{"compound": "amorphous form of Ga2O3", "system": "O atom (neighbours Ga at 1.79 Å (which has 4 O), Ga at 1.84 Å (4 O)), quenched structure 6, no defects, broadening of 1 eV, energy axis shifted so the ZnO peak matches experiment", "method": "r2SCAN with half a core hole", "remark": "not checked against measurements; a learned potential made the glass", "absolute height of the 1st of 3 peaks in the oxygen K-edge absorption spectrum [Mb]": 1.05, "O K-edge XANES peak height (absolute cross section, 2nd of 3 peaks) [Mb]": 0.93, "O K-edge XAS peak height (absolute cross section, 3rd of 3 peaks) [Mb]": 0.85}
{"compound": "amorphous InGaZnO4 of low density (5.24 g/cm³)", "system": "O atom (of a hydroxyl; neighbours In at 2.13 Å (which has 5 O), In at 2.19 Å (6 O); H at 0.987 Å; 0.99 Å from the defect) at interstitial H (charge +1; as a hydroxyl; nearest metals In at 2.6 Å, In at 2.6 Å, In at 2.9 Å, Ga at 3.1 Å and In at 3.1 Å), 1 eV broadening, energy scale calibrated to ZnO's measured peak", "method": "r2SCAN with half a core hole", "remark": "not checked against measurements; a learned potential made the glass", "absolute height of the 1st of 2 peaks in the oxygen K-edge absorption spectrum [Mb]": 0.76, "O K-edge XANES peak height (absolute cross section, 2nd of 2 peaks) [Mb]": 1.65}
{"compound": "amorphous In-Ga oxide (In:Ga = 1:2)", "system": "O atom (neighbours Ga at 1.87 Å (which has 4 O), In at 2.06 Å (7 O), In at 2.18 Å (6 O); 3.84 Å from the defect) at an O vacancy (charge 0; the missing O was bonded to 1 In and 2 Ga; nearest metals Ga at 1.5 Å, In at 1.5 Å, Ga at 2.5 Å, Ga at 3.3 Å and In at 3.4 Å), 1 eV broadening, energy scale calibrated to ZnO's measured peak", "method": "r2SCAN with half a core hole", "remark": "not checked against measurements; a learned potential made the glass", "absolute height of the 1st of 3 peaks in the oxygen K-edge absorption spectrum [Mb]": 1.06, "O K-edge XANES peak height (absolute cross section, 2nd of 3 peaks) [Mb]": 0.95, "O K-edge XAS peak height (absolute cross section, 3rd of 3 peaks) [Mb]": 0.93}
{"compound": "amorphous multicomponent oxide with In, Ga and Zn cations in a mole ratio of 1:1:2", "system": "O atom (neighbours Ga at 1.85 Å (which has 4 O), Zn at 1.92 Å (5 O), In at 2.04 Å (5 O); 3.28 Å from the defect) at an O vacancy (charge 0; the missing O was bonded to 1 In, 1 Ga and 2 Zn; nearest metals Ga at 1.6 Å, In at 1.6 Å, Zn at 2.7 Å, Zn at 2.9 Å and Ga at 3.1 Å), broadening width 1 eV, energies corrected to reproduce the experimental peak in ZnO", "method": "r2SCAN with half a core hole", "remark": "not checked against measurements; a learned potential made the glass", "absolute height of the 1st of 4 peaks in the oxygen K-edge absorption spectrum [Mb]": 0.74, "O K-edge XANES peak height (absolute cross section, 2nd of 4 peaks) [Mb]": 0.99, "O K-edge XAS peak height (absolute cross section, 3rd of 4 peaks) [Mb]": 0.80, "O K-edge absorption cross section at the 4th of 4 peaks [Mb]": 0.53}
{"compound": "Ga-Zn-O in the amorphous phase (Ga:Zn at. ratio 1:1)", "system": "O atom (neighbours Ga at 1.99 Å (which has 5 O), Zn at 2.00 Å (6 O), Zn at 2.04 Å (4 O), Ga at 2.05 Å (5 O)), quenched structure 4, no defects, broadening of 1 eV, energy axis shifted so the ZnO peak matches experiment", "method": "r2SCAN with half a core hole", "remark": "not checked against measurements; a learned potential made the glass", "absolute height of the 1st of 2 peaks in the oxygen K-edge absorption spectrum [Mb]": 0.98, "O K-edge XANES peak height (absolute cross section, 2nd of 2 peaks) [Mb]": 1.26}
{"compound": "amorphous multicomponent oxide with In, Ga and Zn cations in a mole ratio of 2:1:2", "system": "O atom (neighbours Ga at 1.87 Å (which has 4 O), In at 2.08 Å (5 O), In at 2.19 Å (6 O); 3.76 Å from the defect) at an O vacancy (charge 0; the missing O was bonded to 2 In, 1 Ga and 1 Zn; nearest metals Zn at 1.5 Å, Ga at 1.6 Å, In at 2.7 Å, In at 2.7 Å and Zn at 3.2 Å), broadening width 1 eV, energies corrected to reproduce the experimental peak in ZnO", "method": "r2SCAN with a full core hole", "remark": "not checked against measurements; a learned potential made the glass", "absolute height of the 1st of 3 peaks in the oxygen K-edge absorption spectrum [Mb]": 1.06, "O K-edge XANES peak height (absolute cross section, 2nd of 3 peaks) [Mb]": 0.77, "O K-edge XAS peak height (absolute cross section, 3rd of 3 peaks) [Mb]": 0.47}
{"compound": "amorphous In-Zn oxide (In:Zn = 1:3)", "system": "O atom (of a hydroxyl; neighbours Zn at 1.99 Å (which has 4 O), Zn at 1.99 Å (4 O), Zn at 1.99 Å (4 O); H at 1.033 Å; 1.03 Å from the defect) at interstitial H (charge +1; as a hydroxyl; nearest metals Zn at 2.4 Å, Zn at 2.4 Å, Zn at 2.5 Å, Zn at 2.5 Å and In at 3.0 Å), 1 eV broadening, energy scale calibrated to ZnO's measured peak", "method": "LAK with a full core hole on r2SCAN geometries", "remark": "not checked against measurements; a learned potential made the glass; includes a lasting rearrangement of the glass", "absolute height of the 1st of 2 peaks in the oxygen K-edge absorption spectrum [Mb]": 0.83, "O K-edge XANES peak height (absolute cross section, 2nd of 2 peaks) [Mb]": 1.69}
{"compound": "amorphous multicomponent oxide with In, Ga and Zn cations in a mole ratio of 4:2:3", "system": "O atom (neighbours Ga at 1.87 Å (which has 5 O), Zn at 1.97 Å (4 O), In at 2.11 Å (6 O); 3.07 Å from the defect) at an O vacancy (charge 0; the missing O was bonded to 1 In, 1 Ga and 1 Zn; nearest metals In at 1.4 Å, Zn at 1.9 Å, Zn at 2.7 Å, Ga at 3.1 Å and In at 3.4 Å), broadening width 1 eV, energies corrected to reproduce the experimental peak in ZnO", "method": "LAK with a full core hole on r2SCAN geometries", "remark": "not checked against measurements; a learned potential made the glass", "absolute height of the 1st of 3 peaks in the oxygen K-edge absorption spectrum [Mb]": 1.16, "O K-edge XANES peak height (absolute cross section, 2nd of 3 peaks) [Mb]": 0.76, "O K-edge XAS peak height (absolute cross section, 3rd of 3 peaks) [Mb]": 0.76}
{"compound": "amorphous multicomponent oxide with In, Ga and Zn cations in a mole ratio of 4:1:1", "system": "O atom (neighbours In at 2.07 Å (which has 5 O), In at 2.14 Å (4 O), In at 2.20 Å (6 O); 2.36 Å from the defect) at an O vacancy (charge +2; the missing O was bonded to 4 In; nearest metals In at 2.2 Å, In at 2.5 Å, In at 2.5 Å, In at 2.6 Å and In at 3.1 Å), broadening width 1 eV, energies corrected to reproduce the experimental peak in ZnO", "method": "r2SCAN with a full core hole", "remark": "not checked against measurements; a learned potential made the glass", "absolute height of the 1st of 4 peaks in the oxygen K-edge absorption spectrum [Mb]": 1.05, "O K-edge XANES peak height (absolute cross section, 2nd of 4 peaks) [Mb]": 0.63, "O K-edge XAS peak height (absolute cross section, 3rd of 4 peaks) [Mb]": 0.76, "O K-edge absorption cross section at the 4th of 4 peaks [Mb]": 0.47}
{"compound": "In-Zn-O in the amorphous phase (In:Zn at. ratio 1:5)", "system": "O atom (neighbours Zn at 1.95 Å (which has 4 O), Zn at 1.96 Å (4 O), Zn at 1.96 Å (4 O), Zn at 2.01 Å (4 O)), quenched structure 4, no defects, broadening of 1 eV, energy axis shifted so the ZnO peak matches experiment", "method": "r2SCAN with a full core hole", "remark": "not checked against measurements; a learned potential made the glass", "absolute height of the 1st of 3 peaks in the oxygen K-edge absorption spectrum [Mb]": 1.15, "O K-edge XANES peak height (absolute cross section, 2nd of 3 peaks) [Mb]": 0.48, "O K-edge XAS peak height (absolute cross section, 3rd of 3 peaks) [Mb]": 0.35}
{"compound": "amorphous multicomponent oxide with In, Ga and Zn cations in a mole ratio of 1:4:1", "system": "O atom (of a hydroxyl; neighbours Ga at 1.97 Å (which has 4 O), Ga at 1.97 Å (5 O); H at 0.983 Å; 0.98 Å from the defect) at interstitial H (charge +1; as a hydroxyl; nearest metals Ga at 2.4 Å, Ga at 2.4 Å, Ga at 2.7 Å, In at 3.1 Å and Ga at 3.1 Å), broadening width 1 eV, energies corrected to reproduce the experimental peak in ZnO", "method": "LAK with a full core hole on r2SCAN geometries", "remark": "not checked against measurements; a learned potential made the glass", "absolute height of the 1st of 2 peaks in the oxygen K-edge absorption spectrum [Mb]": 1.79, "O K-edge XANES peak height (absolute cross section, 2nd of 2 peaks) [Mb]": 0.49}
{"compound": "Ga-Zn-O in the amorphous phase (Ga:Zn at. ratio 5:1)", "system": "O atom (neighbours Ga at 1.82 Å (which has 4 O), Ga at 1.88 Å (4 O), Zn at 1.99 Å (4 O)), quenched structure 3, no defects, broadening of 1 eV, energy axis shifted so the ZnO peak matches experiment", "method": "r2SCAN with half a core hole", "remark": "not checked against measurements; a learned potential made the glass", "absolute height of the 1st of 4 peaks in the oxygen K-edge absorption spectrum [Mb]": 1.33, "O K-edge XANES peak height (absolute cross section, 2nd of 4 peaks) [Mb]": 1.23, "O K-edge XAS peak height (absolute cross section, 3rd of 4 peaks) [Mb]": 0.60, "O K-edge absorption cross section at the 4th of 4 peaks [Mb]": 0.52}
{"compound": "amorphous multicomponent oxide with In, Ga and Zn cations in a mole ratio of 2:1:3", "system": "O atom (neighbours Zn at 1.91 Å (which has 4 O), Zn at 1.93 Å (4 O), Zn at 1.96 Å (4 O); 3.11 Å from the defect) at an O vacancy (charge +2; the missing O was bonded to 2 In and 2 Zn; nearest metals Zn at 1.8 Å, In at 2.6 Å, Zn at 2.6 Å, In at 2.7 Å and In at 3.4 Å), broadening width 1 eV, energies corrected to reproduce the experimental peak in ZnO", "method": "r2SCAN with a full core hole", "remark": "not checked against measurements; a learned potential made the glass; includes a lasting rearrangement of the glass", "absolute height of the 1st of 3 peaks in the oxygen K-edge absorption spectrum [Mb]": 0.84, "O K-edge XANES peak height (absolute cross section, 2nd of 3 peaks) [Mb]": 0.93, "O K-edge XAS peak height (absolute cross section, 3rd of 3 peaks) [Mb]": 0.42}
{"compound": "amorphous multicomponent oxide with In, Ga and Zn cations in a mole ratio of 2:1:1", "system": "O atom (neighbours Ga at 1.87 Å (which has 4 O), Zn at 1.96 Å (4 O), In at 2.21 Å (6 O), In at 2.59 Å (6 O)), quenched structure 7, no defects, broadening of 1 eV, energy axis shifted so the ZnO peak matches experiment", "method": "r2SCAN with half a core hole", "remark": "not checked against measurements; a learned potential made the glass", "absolute height of the 1st of 4 peaks in the oxygen K-edge absorption spectrum [Mb]": 1.05, "O K-edge XANES peak height (absolute cross section, 2nd of 4 peaks) [Mb]": 0.97, "O K-edge XAS peak height (absolute cross section, 3rd of 4 peaks) [Mb]": 1.01, "O K-edge absorption cross section at the 4th of 4 peaks [Mb]": 0.43}
{"compound": "Ga-Zn-O in the amorphous phase (Ga:Zn at. ratio 2:1)", "system": "O atom (neighbours Ga at 1.90 Å (which has 4 O), Ga at 1.90 Å (4 O), Ga at 2.01 Å (5 O), Zn at 2.22 Å (5 O); 2.72 Å from the defect) at an O vacancy (charge +2; the missing O was bonded to 2 Ga and 1 Zn; nearest metals Zn at 2.4 Å, Ga at 2.5 Å, Ga at 2.8 Å, Ga at 2.9 Å and Zn at 3.3 Å), broadening width 1 eV, energies corrected to reproduce the experimental peak in ZnO", "method": "r2SCAN with a full core hole", "remark": "not checked against measurements; a learned potential made the glass", "absolute height of the 1st of 4 peaks in the oxygen K-edge absorption spectrum [Mb]": 1.20, "O K-edge XANES peak height (absolute cross section, 2nd of 4 peaks) [Mb]": 0.93, "O K-edge XAS peak height (absolute cross section, 3rd of 4 peaks) [Mb]": 0.90, "O K-edge absorption cross section at the 4th of 4 peaks [Mb]": 0.54}
{"compound": "amorphous In-Zn oxide (In:Zn = 1:2)", "system": "O atom (neighbours Zn at 1.98 Å (which has 4 O), Zn at 1.99 Å (4 O), Zn at 2.02 Å (4 O), In at 2.15 Å (5 O)), defect-free, quenched sample 4, 1 eV broadening, energy scale calibrated to ZnO's measured peak", "method": "LAK with a full core hole on r2SCAN geometries", "remark": "not checked against measurements; a learned potential made the glass", "O K-edge peak absorption cross section (single peak) [Mb]": 1.15}
{"compound": "In-Ga-O in the amorphous phase (In:Ga at. ratio 1:1)", "system": "O atom (neighbours In at 2.22 Å (which has 5 O), In at 2.24 Å (5 O), Ga at 2.24 Å (5 O), In at 2.30 Å (5 O); 2.42 Å from the defect) at an O vacancy (charge +2; the missing O was bonded to 2 In and 1 Ga; nearest metals In at 1.9 Å, In at 2.3 Å, Ga at 2.6 Å, Ga at 3.1 Å and In at 3.2 Å), broadening width 1 eV, energies corrected to reproduce the experimental peak in ZnO", "method": "LAK with a full core hole on r2SCAN geometries", "remark": "not checked against measurements; a learned potential made the glass", "absolute height of the 1st of 2 peaks in the oxygen K-edge absorption spectrum [Mb]": 1.26, "O K-edge XANES peak height (absolute cross section, 2nd of 2 peaks) [Mb]": 0.88}
{"compound": "In-Zn-O in the amorphous phase (In:Zn at. ratio 5:1)", "system": "O atom (neighbours In at 2.05 Å (which has 5 O), In at 2.08 Å (5 O), In at 2.09 Å (5 O)), quenched structure 4, no defects, broadening of 1 eV, energy axis shifted so the ZnO peak matches experiment", "method": "r2SCAN with half a core hole", "remark": "not checked against measurements; a learned potential made the glass", "absolute height of the 1st of 3 peaks in the oxygen K-edge absorption spectrum [Mb]": 0.95, "O K-edge XANES peak height (absolute cross section, 2nd of 3 peaks) [Mb]": 1.13, "O K-edge XAS peak height (absolute cross section, 3rd of 3 peaks) [Mb]": 0.41}
{"compound": "amorphous multicomponent oxide with In, Ga and Zn cations in a mole ratio of 5:1:6", "system": "O atom (neighbours Zn at 1.90 Å (which has 3 O), Zn at 1.91 Å (3 O), Zn at 1.98 Å (5 O), In at 2.23 Å (5 O); 3.08 Å from the defect) at an O vacancy (charge +2; the missing O was bonded to 4 Zn; nearest metals Zn at 2.5 Å, Zn at 2.6 Å, Zn at 2.6 Å, Zn at 2.9 Å and Zn at 3.0 Å), broadening width 1 eV, energies corrected to reproduce the experimental peak in ZnO", "method": "r2SCAN with half a core hole", "remark": "not checked against measurements; a learned potential made the glass", "absolute height of the 1st of 4 peaks in the oxygen K-edge absorption spectrum [Mb]": 0.92, "O K-edge XANES peak height (absolute cross section, 2nd of 4 peaks) [Mb]": 0.96, "O K-edge XAS peak height (absolute cross section, 3rd of 4 peaks) [Mb]": 0.85, "O K-edge absorption cross section at the 4th of 4 peaks [Mb]": 0.62}
{"compound": "amorphous multicomponent oxide with In, Ga and Zn cations in a mole ratio of 3:2:1", "system": "O atom (neighbours In at 2.13 Å (which has 5 O), In at 2.16 Å (6 O), In at 2.21 Å (6 O), In at 2.35 Å (5 O)), quenched structure 4, no defects, broadening of 1 eV, energy axis shifted so the ZnO peak matches experiment", "method": "LAK with a full core hole on r2SCAN geometries", "remark": "not checked against measurements; a learned potential made the glass", "absolute height of the 1st of 4 peaks in the oxygen K-edge absorption spectrum [Mb]": 1.15, "O K-edge XANES peak height (absolute cross section, 2nd of 4 peaks) [Mb]": 0.70, "O K-edge XAS peak height (absolute cross section, 3rd of 4 peaks) [Mb]": 0.68, "O K-edge absorption cross section at the 4th of 4 peaks [Mb]": 0.36}
{"compound": "amorphous multicomponent oxide with In, Ga and Zn cations in a mole ratio of 1:3:6", "system": "O atom (neighbours Ga at 1.81 Å (which has 4 O), Zn at 1.92 Å (4 O), Zn at 1.97 Å (4 O)), quenched structure 8, no defects, broadening of 1 eV, energy axis shifted so the ZnO peak matches experiment", "method": "LAK with a full core hole on r2SCAN geometries", "remark": "not checked against measurements; a learned potential made the glass", "absolute height of the 1st of 4 peaks in the oxygen K-edge absorption spectrum [Mb]": 0.95, "O K-edge XANES peak height (absolute cross section, 2nd of 4 peaks) [Mb]": 1.09, "O K-edge XAS peak height (absolute cross section, 3rd of 4 peaks) [Mb]": 0.38, "O K-edge absorption cross section at the 4th of 4 peaks [Mb]": 0.39}
{"compound": "amorphous multicomponent oxide with In, Ga and Zn cations in a mole ratio of 5:1:3", "system": "O atom (neighbours Zn at 1.95 Å (which has 4 O), In at 2.10 Å (5 O), In at 2.20 Å (5 O), In at 2.37 Å (6 O); 1.8 Å from the defect) at an O vacancy (charge +2; the missing O was bonded to 2 In and 2 Zn; nearest metals Zn at 1.8 Å, Zn at 2.0 Å, In at 2.4 Å, In at 2.4 Å and Ga at 3.1 Å), broadening width 1 eV, energies corrected to reproduce the experimental peak in ZnO", "method": "LAK with a full core hole on r2SCAN geometries", "remark": "not checked against measurements; a learned potential made the glass; includes a lasting rearrangement of the glass", "absolute height of the 1st of 3 peaks in the oxygen K-edge absorption spectrum [Mb]": 0.92, "O K-edge XANES peak height (absolute cross section, 2nd of 3 peaks) [Mb]": 0.84, "O K-edge XAS peak height (absolute cross section, 3rd of 3 peaks) [Mb]": 0.42}
{"compound": "Ga-Zn-O in the amorphous phase (Ga:Zn at. ratio 1:2)", "system": "O atom (neighbours Zn at 1.97 Å (which has 4 O), Zn at 1.99 Å (4 O), Ga at 2.06 Å (5 O), Zn at 2.11 Å (5 O); 2.62 Å from the defect) at an O vacancy (charge +2; the missing O was bonded to 4 Zn; nearest metals Zn at 2.2 Å, Zn at 2.6 Å, Zn at 3.0 Å, Ga at 3.1 Å and Zn at 3.2 Å), broadening width 1 eV, energies corrected to reproduce the experimental peak in ZnO", "method": "r2SCAN with half a core hole", "remark": "not checked against measurements; a learned potential made the glass", "absolute height of the 1st of 3 peaks in the oxygen K-edge absorption spectrum [Mb]": 1.19, "O K-edge XANES peak height (absolute cross section, 2nd of 3 peaks) [Mb]": 0.82, "O K-edge XAS peak height (absolute cross section, 3rd of 3 peaks) [Mb]": 0.60}
{"compound": "In-Ga-O in the amorphous phase (In:Ga at. ratio 2:1)", "system": "O atom (neighbours Ga at 1.97 Å (which has 6 O), In at 2.06 Å (5 O), In at 2.22 Å (6 O), Ga at 2.30 Å (5 O); 2.05 Å from the defect) at an O vacancy (charge +2; the missing O was bonded to 2 In and 1 Ga; nearest metals In at 2.2 Å, In at 2.2 Å, Ga at 2.9 Å, In at 3.1 Å and Ga at 3.2 Å), broadening width 1 eV, energies corrected to reproduce the experimental peak in ZnO", "method": "r2SCAN with a full core hole", "remark": "not checked against measurements; a learned potential made the glass", "absolute height of the 1st of 3 peaks in the oxygen K-edge absorption spectrum [Mb]": 0.93, "O K-edge XANES peak height (absolute cross section, 2nd of 3 peaks) [Mb]": 0.63, "O K-edge XAS peak height (absolute cross section, 3rd of 3 peaks) [Mb]": 0.73}
{"compound": "amorphous In2O3", "system": "O atom (neighbours In at 2.03 Å (which has 4 O), In at 2.13 Å (6 O), In at 2.15 Å (5 O)), defect-free, quenched sample 7, 1 eV broadening, energy scale calibrated to ZnO's measured peak", "method": "r2SCAN with half a core hole", "remark": "not checked against measurements; a learned potential made the glass", "absolute height of the 1st of 2 peaks in the oxygen K-edge absorption spectrum [Mb]": 1.07, "O K-edge XANES peak height (absolute cross section, 2nd of 2 peaks) [Mb]": 0.77}
{"compound": "amorphous In-Ga-Zn oxide (In:Ga:Zn = 3:1:1)", "system": "O atom (neighbours Zn at 1.93 Å (which has 4 O), In at 2.08 Å (5 O), In at 2.09 Å (5 O)), defect-free, quenched sample 8, 1 eV broadening, energy scale calibrated to ZnO's measured peak", "method": "r2SCAN with a full core hole", "remark": "not checked against measurements; a learned potential made the glass", "absolute height of the 1st of 4 peaks in the oxygen K-edge absorption spectrum [Mb]": 1.08, "O K-edge XANES peak height (absolute cross section, 2nd of 4 peaks) [Mb]": 0.45, "O K-edge XAS peak height (absolute cross section, 3rd of 4 peaks) [Mb]": 0.65, "O K-edge absorption cross section at the 4th of 4 peaks [Mb]": 0.44}
{"compound": "amorphous In-Zn oxide (In:Zn = 2:1)", "system": "O atom (neighbours Zn at 2.03 Å (which has 4 O), Zn at 2.08 Å (4 O), In at 2.09 Å (5 O), In at 2.17 Å (5 O); 3.36 Å from the defect) at an O vacancy (charge +2; the missing O was bonded to 3 In; nearest metals In at 2.0 Å, In at 2.3 Å, Zn at 3.3 Å, In at 3.3 Å and In at 3.6 Å), 1 eV broadening, energy scale calibrated to ZnO's measured peak", "method": "r2SCAN with half a core hole", "remark": "not checked against measurements; a learned potential made the glass; the structure isn't a minimum in HSE06; includes a lasting rearrangement of the glass", "absolute height of the 1st of 4 peaks in the oxygen K-edge absorption spectrum [Mb]": 0.97, "O K-edge XANES peak height (absolute cross section, 2nd of 4 peaks) [Mb]": 0.84, "O K-edge XAS peak height (absolute cross section, 3rd of 4 peaks) [Mb]": 0.89, "O K-edge absorption cross section at the 4th of 4 peaks [Mb]": 0.47}
{"compound": "In-Zn-O in the amorphous phase (In:Zn at. ratio 1:1)", "system": "O atom (neighbours In at 2.08 Å (which has 6 O), In at 2.11 Å (6 O), In at 2.16 Å (5 O)), quenched structure 7, no defects, broadening of 1 eV, energy axis shifted so the ZnO peak matches experiment", "method": "r2SCAN with a full core hole", "remark": "not checked against measurements; a learned potential made the glass", "absolute height of the 1st of 5 peaks in the oxygen K-edge absorption spectrum [Mb]": 0.97, "O K-edge XANES peak height (absolute cross section, 2nd of 5 peaks) [Mb]": 0.72, "O K-edge XAS peak height (absolute cross section, 3rd of 5 peaks) [Mb]": 0.61, "O K-edge absorption cross section at the 4th of 5 peaks [Mb]": 0.72, "O K-edge absorption cross section at the 5th of 5 peaks [Mb]": 0.33}
{"compound": "In-Ga-O in the amorphous phase (In:Ga at. ratio 3:1)", "system": "O atom (neighbours In at 2.05 Å (which has 5 O), In at 2.08 Å (5 O), In at 2.12 Å (6 O)), quenched structure 5, no defects, broadening of 1 eV, energy axis shifted so the ZnO peak matches experiment", "method": "r2SCAN with half a core hole", "remark": "not checked against measurements; a learned potential made the glass", "absolute height of the 1st of 4 peaks in the oxygen K-edge absorption spectrum [Mb]": 0.99, "O K-edge XANES peak height (absolute cross section, 2nd of 4 peaks) [Mb]": 1.19, "O K-edge XAS peak height (absolute cross section, 3rd of 4 peaks) [Mb]": 0.84, "O K-edge absorption cross section at the 4th of 4 peaks [Mb]": 0.40}
{"compound": "amorphous In-Ga-Zn oxide (In:Ga:Zn = 1:2:1)", "system": "O atom (neighbours Ga at 1.93 Å (which has 5 O), Ga at 1.95 Å (4 O), Zn at 1.98 Å (4 O), Zn at 2.16 Å (5 O)), defect-free, quenched sample 5, 1 eV broadening, energy scale calibrated to ZnO's measured peak", "method": "LAK with a full core hole on r2SCAN geometries", "remark": "not checked against measurements; a learned potential made the glass", "O K-edge peak absorption cross section (single peak) [Mb]": 1.22}
{"compound": "amorphous multicomponent oxide with In, Ga and Zn cations in a mole ratio of 2:3:1", "system": "O atom (neighbours Ga at 1.82 Å (which has 4 O), In at 2.04 Å (6 O), In at 2.13 Å (5 O)), quenched structure 4, no defects, broadening of 1 eV, energy axis shifted so the ZnO peak matches experiment", "method": "LAK with a full core hole on r2SCAN geometries", "remark": "not checked against measurements; a learned potential made the glass", "absolute height of the 1st of 2 peaks in the oxygen K-edge absorption spectrum [Mb]": 1.04, "O K-edge XANES peak height (absolute cross section, 2nd of 2 peaks) [Mb]": 0.43}
{"compound": "amorphous multicomponent oxide with In, Ga and Zn cations in a mole ratio of 2:2:1", "system": "O atom (of a hydroxyl; neighbours Ga at 1.88 Å (which has 4 O), Ga at 1.96 Å (4 O); H at 0.991 Å; 0.99 Å from the defect) at interstitial H (charge +1; as a hydroxyl; nearest metals Ga at 2.4 Å, Ga at 2.4 Å, In at 2.9 Å, In at 3.1 Å and Ga at 3.1 Å), broadening width 1 eV, energies corrected to reproduce the experimental peak in ZnO", "method": "r2SCAN with half a core hole", "remark": "not checked against measurements; a learned potential made the glass", "absolute height of the 1st of 2 peaks in the oxygen K-edge absorption spectrum [Mb]": 0.59, "O K-edge XANES peak height (absolute cross section, 2nd of 2 peaks) [Mb]": 1.63}